First-principles data

amorphous In-Ga-Zn-O (In:Ga:Zn = 1:3:6), Zn atom (with a share of the trapped electrons; neighbours O at 1.98, 2.04 and 2.18 Å; nearest metal Ga at 2.61 Å; 1.67 Å from the defect) at an O vacancy (charge 0; the missing O was bonded to 1 Ga and 3 Zn; nearest metals Ga at 1.6 Å, Zn at 1.7 Å, Zn at 1.8 Å, Zn at 2.7 Å and Zn at 3.0 Å) by DFT (r2SCAN) (remark: a learned potential made the glass) => change in s-orbital occupation in the atomic sphere relative to the same atom in the defect-free structure 0.06